Simulation summary

Compound; Case; Functional; Remark; Result
solution-phase Si-Si bond oxidation of Si(SiH₃)₂(OH)-SiH₃ (Si cluster model, oxidizer: Cl₂, solvent: water); single-step oxidation in 1 M etchant, 3 extra water molecules treated explicitly; LC-ωPBE-D3(BJ)/SMD//B3LYP-D4; this method missed its lab check; "G(reactant complex) − G(separated reactants) at 25 °C 15.2 kJ/mol; Gibbs energy of the transition state relative to the separated reactants (2 Si-Cl bonds form, Si-Si breaks and Cl-Cl breaks, 25 °C) 84.3 kJ/mol; Gibbs free energy of the product complex relative to the separated reactants at 25 °C -390.0 kJ/mol"
aqueous-phase reaction of H2O with Si(OH)₂F-SiH₃ (Si cluster model) that breaks the Si-Si bond; associative pathway in pure water, 3 extra explicit H2O; PBE0-D3(BJ)/SMD//B3LYP-D4; this method missed its lab check; "G(reactant complex) − G(separated reactants) at 25 °C 3.3 kJ/mol; G_rel of the Si–O bond-forming, H-transfer transition state TS1 (25 °C, zero at separated reactants) 51.2 kJ/mol; ΔG(separated reactants → intermediate adduct) at 25 °C 46.0 kJ/mol; free energy of the second transition state (Si–Si bond breaking, 3 hydrogen transfers) with respect to the isolated reactants at 25 °C 81.4 kJ/mol; Gibbs free energy of the product complex relative to the separated reactants at 25 °C -90.3 kJ/mol"
Si-H scission by F⁻(aq) (SiGe model cluster: SiH₂(GeH₃)-H); 3 extra explicit H2O, [etchant] = 1 M, associative pathway; PBE0-D3(BJ)/SMD//B3LYP-D4; this method missed its lab check; "G(reactant complex) − G(separated reactants) at 25 °C 34.3 kJ/mol; G_rel of the 1st TS (forming Si–F bond, 25 °C, zero at separated reactants) 57.4 kJ/mol; ΔG(separated reactants → intermediate adduct) at 25 °C 48.3 kJ/mol; free energy of the Si–H cleavage/H-transfer transition state TS2 at 25 °C relative to the reactants at infinite separation 108.7 kJ/mol; Gibbs free energy of the product complex relative to the separated reactants at 25 °C -10.9 kJ/mol"
Ga(OH)₂(H₂O)–AsH₂ + H2O (aqueous Ga–As cleavage, GaAs cluster model); no further explicit waters, etchant at 1 mol/L, hydrolysis; ωB97M-V/SMD//B3LYP-D4; "this method missed its lab check; includes the metal's uptake of water; the metal may hold too few waters"; "G(reactant complex) − G(separated reactants) at 25 °C 7.5 kJ/mol; Gibbs energy of the first transition state relative to the separated reactants (2 H transfers, 25 °C) 98.1 kJ/mol; Gibbs free energy of the intermediate (bond intact, no new ligand other than water on the metal) relative to the separated reactants at 25 °C 27.1 kJ/mol; Gibbs free energy of the product complex relative to the separated reactants at 25 °C 17.8 kJ/mol"
aqueous cleavage of the Ge-O bond of Ge(GeH3)3-OH (a cluster model of germanium) by H2O2 (keeping its O-O bond); 3 extra explicit H2O, [etchant] = 1 M, associative pathway; PBE0-D3(BJ)/SMD//B3LYP-D4; this method missed its lab check; "G(reactant complex) − G(separated reactants) at 25 °C 14.9 kJ/mol; Gibbs free energy of the first transition state (Ge-O bond formation and 2 H transfers) relative to the separated reactants at 25 °C 101.4 kJ/mol; ΔG(separated reactants → intermediate adduct) at 25 °C 98.5 kJ/mol; Gibbs free energy ΔG at 25 °C of the second transition state, involving cleavage of the Ge–O bond and 2 hydrogen transfers, referenced to infinitely separated reactants 99.4 kJ/mol; Gibbs free energy of the product complex relative to the separated reactants at 25 °C 14.4 kJ/mol"
reaction in water in which HO₂⁻ oxidizes the Si-H bond of Si(GeH₃)₂(OH)-H (a molecular model of SiGe); 3 additional explicit water molecules, 1 M etchant, stepwise oxidation; r2SCAN-D4/SMD//B3LYP-D4; this method missed its lab check; "G(reactant complex) − G(separated reactants) at 25 °C -19.5 kJ/mol; G_rel of the 1st TS (forming Si–O bond, 25 °C, zero at separated reactants) 18.1 kJ/mol; ΔG(separated reactants → intermediate adduct) at 25 °C -9.0 kJ/mol; free energy of the second transition state (H–O bond forming, Si–H and O–O bonds breaking, hydrogen transfer) with respect to the isolated reactants at 25 °C 2.5 kJ/mol; Gibbs free energy of the product complex relative to the separated reactants at 25 °C -442.0 kJ/mol"
rupture of the Si–N linkage upon OH⁻ attack on Si(OH)₃–NHSi(OH)₃ (a molecular model of silicon nitride) in aqueous media; 3 extra explicit H2O, [etchant] = 1 M, associative pathway; ωB97M-V/SMD//B3LYP-D4; this method missed its lab check; "G(reactant complex) − G(separated reactants) at 25 °C -15.8 kJ/mol; G_rel of the Si–O bond-forming, H-transfer transition state TS1 (25 °C, zero at separated reactants) 28.4 kJ/mol; free-energy difference at 25 °C (first intermediate, an adduct, minus separated reactants) 2.6 kJ/mol; Gibbs free energy of the second transition state (H transfer) relative to the separated reactants at 25 °C 31.6 kJ/mol; Gibbs energy ΔG of the 2nd intermediate (addition complex) relative to the infinitely separated reactants at 25 °C -12.4 kJ/mol; relative Gibbs energy of TS3 (Si-N scission, 25 °C, separated reactants = 0) -11.4 kJ/mol"
wet-etch step in which aqueous F⁻ breaks the Ge-Si bond of the SiGe cluster model Ge(SiH₃)(OH)₂-SiH₃; 4 extra explicit H2O, [etchant] = 1 M, associative pathway; r2SCAN-D4/SMD//B3LYP-D4; this method missed its lab check; "G(reactant complex) − G(separated reactants) at 25 °C 11.1 kJ/mol; G_rel of the 1st TS (forming Ge–F bond, 25 °C, zero at separated reactants) 32.4 kJ/mol; free-energy difference at 25 °C (first intermediate, an adduct, minus separated reactants) 24.5 kJ/mol; Gibbs energy at 25 °C of the second transition state, where the germanium–silicon bond breaks, referenced to infinitely separated reactants 115.7 kJ/mol; ΔG(separated reactants → Int2) at 25 °C, with the bond cleaved and a new substituent on the central atom 110.4 kJ/mol; ΔG(TS3, 2 H transfers) vs. separated reactants at 25 °C 114.3 kJ/mol"
the aqueous cleavage of the Hf-O bond of Hf(OH)3-OHf(OH)3 (a cluster model of HfO2) by two HF; 3 further explicit waters, etchant at 1 mol/L, its parts already together, a path on which the metal first binds the new group; r2SCAN-D4/SMD//B3LYP-D4; "this method missed its lab check; includes the metal's uptake of water; the metal may hold too few waters; forms with a further bridge, which can be much lower, were left out"; "G(reactant complex) − G(separated reactants) at 25 °C -93.0 kJ/mol; G_rel of the Hf–F bond-forming, H-transfer transition state TS1 (25 °C, zero at separated reactants) -90.1 kJ/mol; G(first intermediate) − G(separated reactants) at 25 °C (intermediate with the bond intact and a new non-water group on the metal) -159.1 kJ/mol; Gibbs free energy change from the free reactants to the second transition state (formation of the Hf–F bond and 2 hydrogen transfers) at 25 °C -112.5 kJ/mol; second-intermediate free energy referenced to the free reactants (bond not yet broken, entering group other than water bonded to the metal, 25 °C) -199.5 kJ/mol; ΔG(TS3, 2 H transfers) vs. separated reactants at 25 °C -152.2 kJ/mol"
rupture of the Si–N linkage upon OH⁻ attack on Si(NH₂)₂(OH)–NHSiH₃ (a molecular model of silicon nitride) in aqueous media; 3 extra explicit H2O, [etchant] = 1 M, associative pathway; ωB97M-V/C-PCM//B3LYP-D4; this method missed its lab check; "G(reactant complex) − G(separated reactants) at 25 °C 0.7 kJ/mol; G_rel of the 1st TS (forming Si–O bond, 25 °C, zero at separated reactants) 51.6 kJ/mol; free-energy difference at 25 °C (first intermediate, an adduct, minus separated reactants) 26.8 kJ/mol; Gibbs free energy of the second transition state (H transfer) relative to the separated reactants at 25 °C 61.3 kJ/mol; Gibbs energy ΔG of the 2nd intermediate (addition complex) relative to the infinitely separated reactants at 25 °C 60.9 kJ/mol; Gibbs free energy of the product complex relative to the separated reactants at 25 °C -20.9 kJ/mol"
the aqueous oxidation of the Si-Si bond of SiH3-SiH3 (a cluster model of silicon) by H2O2 with NH3; 3 further explicit waters, etchant at 1 mol/L, its parts already together, multistep oxidation; DLPNO-CCSD(T)/CBS//B3LYP-D4 plus ωB97M-V/SMD solvation; this method missed its lab check; "G(reactant complex) − G(separated reactants) at 25 °C 32.6 kJ/mol; G_rel of the 1st TS (forming Si–O bond, 25 °C, zero at separated reactants) 66.4 kJ/mol; ΔG(separated reactants → intermediate adduct) at 25 °C 59.3 kJ/mol; Gibbs free energy of TS2 (Si–O bond formation, Si–Si and O–O bond cleavage) relative to the separated reactants at 25 °C 81.6 kJ/mol; Gibbs free energy of the product complex relative to the separated reactants at 25 °C -478.5 kJ/mol"
reaction of HF with SiH₂(GeH₃)–GeH₃ (model compound for SiGe) that cleaves the Si–Ge linkage in aqueous solution; 3 extra explicit H2O, [etchant] = 1 M, associative pathway; PBE0-D3(BJ)/SMD//B3LYP-D4; this method missed its lab check; "G(reactant complex) − G(separated reactants) at 25 °C 26.2 kJ/mol; free-energy difference at 25 °C (first intermediate, an adduct, minus separated reactants) 77.7 kJ/mol; Gibbs energy at 25 °C of the second transition state, where the silicon–germanium bond breaks, referenced to infinitely separated reactants 94.5 kJ/mol; ΔG(separated reactants → Int2) at 25 °C, with the bond cleaved and a new substituent on the central atom 93.3 kJ/mol; Gibbs free energy of the product complex relative to the separated reactants at 25 °C -12.9 kJ/mol"
SiH₂(OH)–OSiH₃ + HF₂⁻ reaction in water (Si–O cleavage, cluster model of HSQ); 3 extra explicit H2O, [etchant] = 1 M, associative pathway; DLPNO-CCSD(T)/CBS//B3LYP-D4 plus ωB97M-V/SMD solvation; this method missed its lab check; "G(reactant complex) − G(separated reactants) at 25 °C 23.4 kJ/mol; G_rel of the 1st TS (forming Si–F bond, 25 °C, zero at separated reactants) 45.8 kJ/mol; ΔG(separated reactants → intermediate adduct) at 25 °C 31.3 kJ/mol; Gibbs free energy of the product complex relative to the separated reactants at 25 °C 4.1 kJ/mol"
H₃O⁺-assisted Si–O bond cleavage by H₃PO₄ in the low-k organosilicate cluster model Si(OSiH₃)₂(CH₃)-OSiH₃ in aqueous solution; 1 M pre-complexed etchant, +3 explicit H2O, direct reaction, no adduct formed; ωB97M-V/SMD//B3LYP-D4; this method missed its lab check; "G(reactant complex) − G(separated reactants) at 25 °C 27.4 kJ/mol; Gibbs energy at 25 °C of the activated complex (forming Si···O, breaking Si···O, transfer of 2 H) minus that of the isolated reactants 70.8 kJ/mol; Gibbs free energy of the product complex relative to the separated reactants at 25 °C 28.6 kJ/mol"
aqueous cleavage of the Si-C bond of Si(OH)3-CH2OH (a cluster model of a low-k film, as made or after a plasma) by acid hydrolysis with H3O⁺; reactants plus 3 explicit H2O, etchant conc. 1 M, dissociative mechanism; ωB97M-V/C-PCM//B3LYP-D4; "this method missed its lab check; probably too high, as the hydronium must stay beside the bond"; "G(reactant complex) − G(separated reactants) at 25 °C 24.1 kJ/mol; Gibbs energy of the first transition state relative to the separated reactants (Si-C breaks and H transfer, 25 °C) 183.4 kJ/mol; G_rel of the intermediate (bond cleaved without replacement, T = 25 °C, isolated reactants as zero) 108.5 kJ/mol; Gibbs free energy of the product complex relative to the separated reactants at 25 °C -87.9 kJ/mol"
the aqueous cleavage of the Si-N bond of Si(OH)3-N(SiH3)2 (a cluster model of silicon nitride) by H2F3⁻; 3 further explicit waters, etchant at 1 mol/L, associative path; LC-ωPBE-D3(BJ)/SMD//B3LYP-D4; this method missed its lab check; "G(reactant complex) − G(separated reactants) at 25 °C 15.4 kJ/mol; G_rel of the 1st TS (forming Si–F bond, 25 °C, zero at separated reactants) 57.4 kJ/mol; free-energy difference at 25 °C (first intermediate, an adduct, minus separated reactants) 46.9 kJ/mol; Gibbs free energy of the second transition state (H transfer) relative to the separated reactants at 25 °C 59.3 kJ/mol; Gibbs energy ΔG of the 2nd intermediate (addition complex) relative to the infinitely separated reactants at 25 °C 21.5 kJ/mol; relative Gibbs energy of TS3 (Si-N scission, 25 °C, separated reactants = 0) 24.8 kJ/mol"
wet-etch step in which aqueous HF₂⁻ with NH₄⁺ cleaves the Ge-Ge bond of Ge(GeH₃)(OH)₂-GeH₃ (cluster model of Ge); 1 M pre-complexed etchant, +3 explicit H2O, direct reaction, no adduct formed; PBE0-D3(BJ)/SMD//B3LYP-D4; this method missed its lab check; "G(reactant complex) − G(separated reactants) at 25 °C 11.4 kJ/mol; Gibbs free energy of the first transition state (Ge-F bond formation and Ge-Ge bond cleavage) relative to the separated reactants at 25 °C 124.8 kJ/mol; Gibbs free energy of the intermediate (bond cleaved, new group on the central atom) relative to the separated reactants at 25 °C 112.1 kJ/mol; Gibbs free energy of the second transition state (H transfer) relative to the separated reactants at 25 °C 112.3 kJ/mol; Gibbs free energy of the product complex relative to the separated reactants at 25 °C 20.5 kJ/mol"
the aqueous cleavage of the Si-Si bond of SiH(OSiH3)(SiH3)-SiH3 (a cluster model of silicon's native oxide) by HF; 3 further explicit waters, etchant at 1 mol/L, associative path; PBE0-D3(BJ)/SMD//B3LYP-D4; this method missed its lab check; "G(reactant complex) − G(separated reactants) at 25 °C 29.1 kJ/mol; Gibbs free energy of the first transition state (Si-F bond formation and 2 H transfers) relative to the separated reactants at 25 °C 55.7 kJ/mol; ΔG(separated reactants → intermediate adduct) at 25 °C 46.3 kJ/mol; free energy of the second transition state (Si–Si bond breaking, 2 hydrogen transfers) with respect to the isolated reactants at 25 °C 90.0 kJ/mol; Gibbs free energy of the product complex relative to the separated reactants at 25 °C -51.9 kJ/mol"
the aqueous cleavage of the Si-O bond of Si(OSiH3)2(SiH3)-OSiH3 (a cluster model of silicon's native oxide) by HF; 3 further explicit waters, etchant at 1 mol/L, associative path; ωB97M-V/C-PCM//B3LYP-D4; this method missed its lab check; "G(reactant complex) − G(separated reactants) at 25 °C 40.7 kJ/mol; Gibbs free energy of the first transition state (Si-F bond formation and 2 H transfers) relative to the separated reactants at 25 °C 71.7 kJ/mol; ΔG(separated reactants → intermediate adduct) at 25 °C 63.3 kJ/mol; ΔG(TS2, Si–O cleavage + H transfer) vs. separated reactants at 25 °C 64.8 kJ/mol; Gibbs free energy of the product complex relative to the separated reactants at 25 °C 33.2 kJ/mol"
reaction of HCl with Zr(OH)₂F–OZr(OH)₃ (model compound for ZrO₂) that cleaves the Zr–O linkage in aqueous solution; reactants plus 3 explicit H2O, preformed etchant complex conc. 1 M, incoming group attaches to the metal first; PBE0-D3(BJ)/SMD//B3LYP-D4; "this method missed its lab check; includes the metal's uptake of water; the metal may hold too few waters; forms with a further bridge, which can be much lower, were left out"; "G(reactant complex) − G(separated reactants) at 25 °C -74.8 kJ/mol; G_rel of the 1st TS (forming Zr–Cl bond, 25 °C, zero at separated reactants) -57.1 kJ/mol; Gibbs free energy of the intermediate (bond intact, new non-water ligand on the metal) relative to the separated reactants at 25 °C -92.7 kJ/mol; Gibbs energy at 25 °C of the second transition state, where the zirconium–oxygen bond breaks, referenced to infinitely separated reactants -46.5 kJ/mol; Gibbs free energy of the product complex relative to the separated reactants at 25 °C -66.5 kJ/mol"
HF-assisted H₂O₂ oxidation of the Si-Si bond of the Si model cluster Si(SiH₃)₂(OH)-SiH₃ in aqueous solution; +3 explicit H2O, [preassociated etchant] = 1 M, one-step oxidation; ωB97M-V/SMD//B3LYP-D4; this method missed its lab check; "G(reactant complex) − G(separated reactants) at 25 °C 22.1 kJ/mol; Gibbs energy of the transition state relative to the separated reactants (2 Si-O bonds form, Si-Si breaks, O-O breaks and 3 H transfers, 25 °C) 103.5 kJ/mol; Gibbs free energy of the product complex relative to the separated reactants at 25 °C -503.9 kJ/mol"
aqueous cleavage of the Sn-O bond of Sn(OH)3-OZn(OH)(H2O)2 (a cluster model of an oxide of In, Ga, Zn or Sn, such as IGZO or ITO) by HF; 3 additional explicit water molecules, 1 M etchant, pathway in which the metal first binds the incoming group; r2SCAN-D4/SMD//B3LYP-D4; "this method missed its lab check; includes the metal's uptake of water; the metal may hold too few waters; forms with a further bridge, which can be much lower, were left out"; "G(reactant complex) − G(separated reactants) at 25 °C -119.6 kJ/mol; G_rel of the 1st TS (forming Sn–F bond, 25 °C, zero at separated reactants) -74.6 kJ/mol; G(first intermediate) − G(separated reactants) at 25 °C (intermediate with the bond intact and a new non-water group on the metal) -142.0 kJ/mol; relative Gibbs energy of TS2 (2 H transfers, 25 °C, separated reactants = 0) -89.6 kJ/mol; second-intermediate free energy referenced to the free reactants (bond not yet broken, entering group other than water bonded to the metal, 25 °C) -89.5 kJ/mol; relative Gibbs energy of TS3 (Sn-O scission, 25 °C, separated reactants = 0) -79.2 kJ/mol"
the aqueous cleavage of the Si-O bond of Si(OH)F2-OSiH3 (a cluster model of SiO2) by water (helped by NH3); 3 further explicit waters, etchant at 1 mol/L, associative path; ωB97M-V/SMD//B3LYP-D4; this method missed its lab check; "G(reactant complex) − G(separated reactants) at 25 °C -3.9 kJ/mol; G_rel of the Si–O bond-forming, H-transfer transition state TS1 (25 °C, zero at separated reactants) 33.1 kJ/mol; ΔG(separated reactants → intermediate adduct) at 25 °C -21.9 kJ/mol; Gibbs energy at 25 °C of the second transition state, where the silicon–oxygen bond breaks, referenced to infinitely separated reactants 42.0 kJ/mol; Gibbs free energy of the product complex relative to the separated reactants at 25 °C 7.4 kJ/mol"
aqueous-phase germanium–silicon bond oxidation of Ge(OSiH₃)(SiH₃)₂-SiH₃ (a model cluster for SiGe covered by its native oxide) with peracetic acid as the oxidizer; 3 additional explicit water molecules, 1 M etchant, stepwise oxidation; ωB97M-V/SMD//B3LYP-D4; this method missed its lab check; "G(reactant complex) − G(separated reactants) at 25 °C 19.0 kJ/mol; G_rel of the Si–O bond-forming, H-transfer transition state TS1 (25 °C, zero at separated reactants) 81.6 kJ/mol; free energy ΔG_int at 25 °C of the reaction intermediate prior to bond scission relative to the free reactants 71.6 kJ/mol; Gibbs energy of the second transition state relative to the separated reactants (Ge-O forms, Ge-Si breaks, O-O breaks and H transfer, 25 °C) 84.4 kJ/mol; Gibbs free energy of the product complex relative to the separated reactants at 25 °C -433.6 kJ/mol"